First-principles data

## Cu (111), bare, reaction [C5H7O2]* + Zr(NMe2)4 → NMe2* + [C5H7O2]Zr(NMe2)3* (Zr(NMe2)4 = tetrakis(dimethylamido)zirconium) at a full inhibitor layer of acetylacetone (enol) (bound by Hacac → C5H7O2* + ½ H2; 2.7 per nm²), supercell area 1.48 nm², p_gas = 10 Pa
transition-state theory on rev-vdW-DF2//r²SCAN+rVV10 results
remark: not checked against measurements; a product has no bond to the surface, and might desorb; from a constrained structure, not a true saddle; with estimated vibrations
log10 k_r (reverse reaction, k_r in s⁻¹) at 250 °C: -2.6

## gas-phase reaction Ru(acac)2(CO)2 → Ru(acac)(CO)2 + acac, acac: acetylacetonate
ωB97M(2)//PBE0-D3(BJ) results
remark: not checked against measurements
reaction enthalpy at 298 K: 335.0 kJ mol⁻¹

## gaseous AlMe2(AsH3)⁻, singlet, anion of: (arsine)dimethylaluminium
ωB97X-D3(BJ) results
Hirshfeld atomic charge of Al: -0.16 e
stockholder (Hirshfeld) charge on each methyl ligand: -0.38 e
Hirshfeld charge on the arsine ligand: -0.09 e

## monoclinic (P21/c) ZrO2 with Ga on 12.5% of the cation sites and compensating vacancies on 3.12% of the O sites, clamped to the polar phase's (111) plane at -2% biaxial strain, in its own lowest orientation, one quasi-random Zr28Ga4O62 cell
r²SCAN+rVV10 results
remark: not checked against measurements; the monoclinic phase is strongly distorted
short lattice constant of the pseudocubic cell: 5.057 Å
pseudocubic lattice parameter b_pc, with a_pc ≤ b_pc ≤ c_pc: 5.140 Å
length of the longest pseudocubic cell edge: 5.354 Å

## monoclinic (P21/c) ZrO2 with La on 6.25% of the cation sites, Si on 3.12% of the cation sites and compensating vacancies on 1.56% of the O sites, stress-free, one quasi-random Zr29La2SiO63 cell
r²SCAN+rVV10 results
remark: the monoclinic phase is strongly distorted
Bader charge of La (average): 2.15 e
Bader charge of Zr (average): 2.68 e
Bader charge of Si (average): 3.31 e
Bader charge of O (average): -1.35 e

## Zr_W-V_S defect pair in a free-standing 2H-WS2 monolayer
HSE06 results
remark: such sites, shapes and spins missed their lab check
q_Bader(Zr), charge state -1: 1.82 e
net magnetic moment from spin at q = -2: 0.0 μB
Zr–S bond length to the nearest neighbor (q = -2): 2.50 Å
q_Bader(Zr), charge state -2: 1.81 e

## antiparallel bilayer PtSe2 halfway between the AbC AcB and AbC BaC stackings, stacking listed bottom to top, anions in uppercase, symmetric dual-gate doping, electronic temperature 300 K, fixed atomic positions
rev-vdW-DF2 results
remark: not checked against measurements
electronic free energy relative to AbC AcB stacking with 3×10¹³ electrons per cm²: 29.37 meV per unit cell

## AlN (wurtzite), Lu content 16.7% of cation sites, (0001) epitaxial film, biaxial strain of 0%, alloy modelled by one Al40Lu8N48 SQS, spatially uniform P reversal passing through hexagonal BN-like layers
HSE06 on r²SCAN+rVV10 geometries results
remark: not checked against measurements
polarization reversal barrier: 387.4 meV per formula unit

## tin on the gallium site with added hydrogen near the interface of a-HfO2 on a-InGa3Zn2O8, 1.4 Å deep in a-InGa3Zn2O8, measured from interface 1
TASK results
remark: one site in one model; one charge is only metastable; the passivant doesn't stay bonded at the defect; includes a wider rearrangement of the stack; the same calculation in HSE06 missed its lab check
Fermi level above the amorphous InGa3Zn2O8 VBM at which charge states +2 and +1 have equal formation energy: 4.55 eV

## interstitial O at the asymmetric 77° grain boundary (9 -5 -4 -3)/(-3 8 -5 -7) in hcp Ru, site ranked 110 of 116 from the most stable by a learned potential, 1.09 solute atoms per nm²
r²SCAN + Landauer transport results
remark: this method missed its lab check on pure metals' clean boundaries
change in specific resistance relative to the clean grain boundary: 0.032 fΩ m²
RA: 0.736 fΩ m²
average probability that an electron coming from the (9 -5 -4 -3) grain is reflected: 52.2 %
average probability that an electron coming from the (-3 8 -5 -7) grain is reflected: 55.7 %
G/A (Landauer): 0.7333 ×10¹⁵ S/m²

## the transition state of the gas-phase ligand exchange MoO2I2 + Al(CH3)3 → MoO2(CH3)I + Al(CH3)2I, singlet path
ωB97X-D3(BJ) results
forming Al–I bond length: 4.54 Å
Mayer bond order of the developing aluminum–iodine bond: 0.00

## Cu2O(100) with 5.6 bridging OH per nm² (a model of copper's native oxide), reaction O-H* + MoCl5 → O-MoCl4* + HCl at a full inhibitor layer of ethanol (bound by EtOH + OH* → C2H5O* + H2O; 5.6 per nm²), less one molecule per cell,, 1.43 nm² cell, gas at 10 Pa
transition-state theory on optB88-vdW//r²SCAN+rVV10 results
remark: not checked against measurements; an unconfirmed saddle; with estimated vibrations
log10 k_fwd (k_fwd in s⁻¹, adsorbed reactant) at 400 °C: 7.3

## gas-phase electron-impact dissociative ionization CF3CH2I + e⁻ → I⁺ + CF3CH2 + 2e⁻, parent molecule: 1,1,1-trifluoro-2-iodoethane
r²SCAN-D4//ωB97X-D3(BJ) results
0 K thermochemical limit for the reaction: 12.53 eV

## α-cristobalite SiO2(101) with 4.9 single silanols per nm², band of the C-C stretch of CH3 bonded to C (mixed with the rock of CH3 bonded to C; bend of CH bonded to two C and Ru; one mode per cell) at the reacting site after the step O-H* + Ru(EtCp)(dmpd) → O-Ru(EtCp)* + Hdmpd (dmpd = 2,4-dimethylpentadienyl), 1.6 nm² cell
r²SCAN+rVV10 results
remark: such values missed their lab check in r2SCAN+rVV10; the product may have lower forms
band position (harmonic approximation): 985 cm-1
harmonic freq. (deuterated, H → D): 767 cm-1

## freestanding (01-12)-oriented α-Ga2O3 (corundum structure, R-3c) film 8 cation layers thick, indexed in a 5.0 × 5.0 × 13.4 Å basis, double-sided HF adsorption, 1 per side per 27 Å² cell
r²SCAN+rVV10 results
remark: not checked against measurements; sensitive to the arrangement of H; the k-mesh can miss a band edge
E_vac − E_VBM averaged over both surfaces: 8.23 eV
mean electron affinity of the two faces: 5.08 eV
calculated energy gap (counting any surface states): 3.15 eV

## single Ag atom on unsupported 1H-phase WSe2 monolayer with one substitutional O at an upper-face Se site, adatom binding site reached from the lower side
r²SCAN+rVV10 results
net Bader charge of Ag: 0.12 e
Ag magnetic moment (Hirshfeld): 0.56 μB
total spin moment of the cell: 1 μB
shortest Ag-Se distance: 2.86 Å